DFT results

Formula, Case, Method, Remark, Result
a-In-Ga-O (cation ratio In:Ga = 1:5), "O atom (bonded to 3 Ga; 3.57 Å from the defect) at interstitial H (charge -1; as H on metal; nearest metals Ga at 1.6 Å, Ga at 2.3 Å, Ga at 2.4 Å, Ga at 2.8 Å and Ga at 3.0 Å)", LAK on r²SCAN geometries, such values missed their lab check; a learned potential made the glass; usually not the lowest form at this charge, oxygen-17 quadrupolar coupling C_Q 4.57 MHz
amorphous In-Ga oxide (In:Ga = 2:1), "O atom (bonded to 2 In and 1 Ga; 3.68 Å from the defect) at an O vacancy holding two H (charge +2; as one H on metal and a hydroxyl; the missing O was bonded to 2 In and 1 Ga; nearest metals Ga at 1.9 Å, In at 2.2 Å, In at 2.2 Å, In at 3.4 Å and In at 3.7 Å)", HSE06 on r²SCAN geometries, such values missed their lab check; a learned potential made the glass, oxygen-17 quadrupolar coupling C_Q 6.06 MHz
a-In-Ga-O (cation ratio In:Ga = 1:1), "O atom (neighbours Ga at 1.89 Å (which has 4 O), Ga at 1.92 Å (4 O), Ga at 1.97 Å (5 O); 2.43 Å from the defect) at an O vacancy holding one H (charge +1; as H on metal; the missing O was bonded to 3 Ga; nearest metals Ga at 1.7 Å, Ga at 2.0 Å, Ga at 2.3 Å, Ga at 3.3 Å and In at 3.5 Å)", LAK on r²SCAN geometries, such values missed their lab check; a learned potential made the glass, oxygen-17 quadrupolar coupling C_Q 4.48 MHz; asymmetry parameter η of the electric field gradient tensor 0.49
a-In2O3, "O atom (bonded to 3 In; 3.05 Å from the defect) at an O vacancy holding one H (charge +1; as H on metal; the missing O was bonded to 4 In; nearest metals In at 2.0 Å, In at 2.1 Å, In at 2.2 Å, In at 2.9 Å and In at 3.5 Å)", DFT (r2SCAN), such values missed their lab check; a learned potential made the glass, oxygen-17 quadrupolar coupling C_Q 5.07 MHz; asymmetry parameter η of the electric field gradient tensor 0.40
a-In-Ga-O (cation ratio In:Ga = 3:1), "O atom (bonded to 4 In; 3.38 Å from the defect) at an O vacancy with one H 2.3 Å away (charge -1; as H on metal; the missing O was bonded to 3 In; the metals nearest to the vacant site are In at 1.3 Å, In at 2.0 Å, In at 2.5 Å, In at 3.7 Å and In at 3.8 Å)", LAK on r²SCAN geometries, "such values missed their lab check; a learned potential made the glass; the structure isn't a minimum in HSE06; it may ionize in a larger cell; metals trap two of the electrons, and in HSE06 such forms are almost never as stable as charge +1", oxygen-17 quadrupolar coupling C_Q 1.23 MHz
amorphous In-Ga-Zn-O (In:Ga:Zn = 10:1:1), "O atom (bonded to 3 In and 1 Ga; 3.95 Å from the defect) at interstitial H (charge +1; as a hydroxyl; nearest metals Zn at 2.5 Å, In at 2.8 Å, In at 2.9 Å, In at 3.0 Å and In at 3.0 Å)", HSE06 on r²SCAN geometries, such values missed their lab check; a learned potential made the glass; the structure isn't a minimum in HSE06; includes a lasting rearrangement of the glass, oxygen-17 quadrupolar coupling C_Q -2.63 MHz
amorphous In-Ga-Zn-O (In:Ga:Zn = 2:1:3), "O atom (bonded to 2 In and 2 Zn; 2.60 Å from the defect) at interstitial H (charge -1; as a hydroxyl; nearest metals In at 2.3 Å, In at 2.5 Å, Zn at 2.5 Å, Zn at 2.6 Å and Zn at 2.7 Å)", DFT (r2SCAN), "such values missed their lab check; a learned potential made the glass; metals trap two of the electrons, and in HSE06 such forms are almost never as stable as charge +1", oxygen-17 quadrupolar coupling C_Q -1.75 MHz; asymmetry parameter η of the electric field gradient tensor 0.15
amorphous Ga-Zn oxide (Ga:Zn = 1:1), "O atom (bonded to 1 Ga and 3 Zn; 2.73 Å from the defect) at interstitial H (charge -1; as H on metal; nearest metals Zn at 1.7 Å, Zn at 1.7 Å, Ga at 3.1 Å, Ga at 3.2 Å and Ga at 3.4 Å)", DFT (r2SCAN), "such values missed their lab check; a learned potential made the glass; usually not the lowest form at this charge; the sign means little, as η is near 1", oxygen-17 quadrupolar coupling C_Q -2.00 MHz; asymmetry parameter η of the electric field gradient tensor 0.91
amorphous Ga-Zn oxide (Ga:Zn = 1:2), "O atom (bonded to 2 Ga and 1 Zn; 2.82 Å from the defect) at an O vacancy holding one H (charge +1; as H on metal; the missing O was bonded to 1 Ga and 3 Zn; nearest metals Ga at 1.8 Å, Zn at 2.0 Å, Zn at 2.3 Å, Zn at 3.1 Å and Ga at 3.4 Å)", HSE06 on r²SCAN geometries, such values missed their lab check; a learned potential made the glass; includes a lasting rearrangement of the glass, oxygen-17 quadrupolar coupling C_Q 4.98 MHz
amorphous In-Ga-Zn-O (In:Ga:Zn = 3:1:1), "O atom (bonded to 3 In and 1 Zn; 3.97 Å from the defect) at an O vacancy holding one H (charge +1; as H on metal; the missing O was bonded to 3 In; nearest metals In at 2.0 Å, In at 2.1 Å, In at 2.3 Å, Zn at 2.8 Å and Ga at 3.3 Å)", LAK on r²SCAN geometries, such values missed their lab check; a learned potential made the glass; includes a lasting rearrangement of the glass, oxygen-17 quadrupolar coupling C_Q 1.42 MHz
a-In-Zn-O (cation ratio In:Zn = 1:3), "O atom (bonded to 1 In and 3 Zn; 3.93 Å from the defect) at an O vacancy (charge +2; the missing O was bonded to 4 Zn; nearest metals Zn at 1.9 Å, Zn at 2.1 Å, Zn at 2.4 Å, Zn at 2.9 Å and Zn at 2.9 Å)", HSE06 on r²SCAN geometries, such values missed their lab check; a learned potential made the glass, oxygen-17 quadrupolar coupling C_Q -1.53 MHz
amorphous In-Ga-Zn oxide (In:Ga:Zn = 1:2:1), "O atom (bonded to 2 Ga and 1 Zn; to 2 Ga and 2 Zn without the defect; 1.51 Å from the defect) at interstitial H (charge -1; as a hydroxyl; nearest metals Ga at 2.2 Å, Zn at 2.4 Å, Zn at 2.5 Å, Ga at 2.5 Å and Zn at 2.6 Å)", HSE06 on r²SCAN geometries, "such values missed their lab check; a learned potential made the glass; metals trap two of the electrons, and in HSE06 such forms are almost never as stable as charge +1; includes a lasting rearrangement of the glass", oxygen-17 quadrupolar coupling C_Q -4.67 MHz
a-In-Zn-O (cation ratio In:Zn = 1:2), "O atom (bonded to 1 In and 2 Zn; 3.49 Å from the defect) at an O vacancy (charge +2; the missing O was bonded to 2 In and 2 Zn; nearest metals Zn at 2.2 Å, Zn at 2.7 Å, In at 2.8 Å, In at 3.0 Å and Zn at 3.1 Å)", HSE06 on r²SCAN geometries, such values missed their lab check; a learned potential made the glass, oxygen-17 quadrupolar coupling C_Q 2.94 MHz
a-Ga-Zn-O (cation ratio Ga:Zn = 5:1), "O atom (bonded to 3 Ga; 3.55 Å from the defect) at interstitial H (charge -1; as H on metal; nearest metals Ga at 1.7 Å, Ga at 1.8 Å, Ga at 2.8 Å, Ga at 3.0 Å and Ga at 3.6 Å)", HSE06 on r²SCAN geometries, such values missed their lab check; a learned potential made the glass; usually not the lowest form at this charge; includes a lasting rearrangement of the glass, oxygen-17 quadrupolar coupling C_Q 3.61 MHz
a-Ga-Zn-O (cation ratio Ga:Zn = 2:1), "O atom (bonded to 3 Ga; 3.90 Å from the defect) at interstitial H (charge -1; as a hydroxyl; nearest metals Ga at 2.4 Å, Ga at 2.4 Å, Ga at 2.7 Å, Zn at 2.8 Å and Ga at 3.1 Å)", LAK on r²SCAN geometries, such values missed their lab check; a learned potential made the glass; metals trap two of the electrons; includes a lasting rearrangement of the glass, oxygen-17 quadrupolar coupling C_Q 5.10 MHz
a-Ga-Zn-O (cation ratio Ga:Zn = 1:5), "O atom (bonded to 5 Zn at 1.95 to 2.21 Å), defect-free, quenched sample 3", LAK on r²SCAN geometries, such values missed their lab check; a learned potential made the glass, oxygen-17 quadrupolar coupling C_Q 3.18 MHz
amorphous In-Ga-Zn-O (In:Ga:Zn = 3:2:1), "O atom (bonded to 2 In and 1 Ga; to 2 In and 2 Ga without the defect; 2.69 Å from the defect) at an O vacancy holding one H (charge -1; as H on metal; the missing O was bonded to 1 In, 1 Ga and 1 Zn; nearest metals Zn at 1.9 Å, Ga at 1.9 Å, In at 2.2 Å, Ga at 3.2 Å and In at 3.7 Å)", DFT (r2SCAN), "such values missed their lab check; a learned potential made the glass; metals trap two of the electrons, and in HSE06 such forms are almost never as stable as charge +1", oxygen-17 quadrupolar coupling C_Q -3.70 MHz; asymmetry parameter η of the electric field gradient tensor 0.65
a-In-Zn-O (cation ratio In:Zn = 2:1), "O atom (bonded to 2 In and 2 Zn; to 1 In and 2 Zn without the defect; 2.88 Å from the defect) at interstitial H (charge -1; as H on metal; nearest metals Zn at 1.6 Å, Zn at 2.4 Å, In at 2.7 Å, In at 3.3 Å and In at 3.4 Å)", LAK on r²SCAN geometries, such values missed their lab check; a learned potential made the glass; usually not the lowest form at this charge, oxygen-17 quadrupolar coupling C_Q 0.81 MHz
amorphous In-Ga-Zn-O (In:Ga:Zn = 5:1:6), "O atom (bonded to 2 In and 2 Zn; to 2 In and 1 Zn without the defect; 3.92 Å from the defect) at an O vacancy holding one H (charge -1; as H on metal; the missing O was bonded to 3 In and 1 Ga; nearest metals In at 2.2 Å, In at 2.6 Å, Ga at 2.7 Å, In at 2.8 Å and In at 3.3 Å)", HSE06 on r²SCAN geometries, "such values missed their lab check; a learned potential made the glass; it may ionize in a larger cell; metals trap two of the electrons, and in HSE06 such forms are almost never as stable as charge +1", oxygen-17 quadrupolar coupling C_Q 2.74 MHz
amorphous InGaZnO4 (cooled at 270 K/ps), "O atom (bonded to 2 Ga and 1 Zn; 2.63 Å from the defect) at an O vacancy with one H 4.6 Å away (charge +1; as H on metal; the missing O was bonded to 1 In and 3 Zn; the metals nearest to the vacant site are Zn at 1.9 Å, Zn at 2.3 Å, In at 2.6 Å, Zn at 2.9 Å and Ga at 3.2 Å)", LAK on r²SCAN geometries, such values missed their lab check; a learned potential made the glass; includes a lasting rearrangement of the glass, oxygen-17 quadrupolar coupling C_Q 5.63 MHz
amorphous In-Ga-Zn oxide (In:Ga:Zn = 1:4:1), "O atom (bonded to 3 Ga; 2.48 Å from the defect) at interstitial H (charge -1; as H on metal; nearest metals Ga at 1.7 Å, Ga at 1.8 Å, Ga at 2.6 Å, Zn at 2.7 Å and In at 3.1 Å)", DFT (r2SCAN), such values missed their lab check; a learned potential made the glass; usually not the lowest form at this charge, oxygen-17 quadrupolar coupling C_Q 5.66 MHz; asymmetry parameter η of the electric field gradient tensor 0.41
amorphous In-Ga-Zn oxide (In:Ga:Zn = 2:1:2), "O atom (bonded to 2 In and 2 Zn; 2.36 Å from the defect) at an O vacancy (charge +2; the missing O was bonded to 2 In, 1 Ga and 1 Zn; nearest metals Ga at 1.6 Å, Zn at 1.9 Å, In at 2.5 Å, In at 2.7 Å and In at 3.3 Å)", LAK on r²SCAN geometries, such values missed their lab check; a learned potential made the glass; includes a lasting rearrangement of the glass, oxygen-17 quadrupolar coupling C_Q -2.85 MHz
a-In-Zn-O (cation ratio In:Zn = 5:1), "O atom (bonded to 3 In and 1 Zn at 2.02 to 2.32 Å), defect-free, quenched sample 5", LAK on r²SCAN geometries, such values missed their lab check; a learned potential made the glass, oxygen-17 quadrupolar coupling C_Q -1.65 MHz
amorphous In-Ga-Zn-O (In:Ga:Zn = 1:3:2), "O atom (bonded to 2 Ga and 1 Zn; 3.97 Å from the defect) at interstitial H (charge -1; as a hydroxyl; nearest metals Zn at 2.7 Å, Ga at 2.7 Å, Ga at 2.9 Å, In at 2.9 Å and Ga at 3.2 Å)", LAK on r²SCAN geometries, "such values missed their lab check; a learned potential made the glass; metals trap two of the electrons, and in HSE06 such forms are almost never as stable as charge +1", oxygen-17 quadrupolar coupling C_Q 4.33 MHz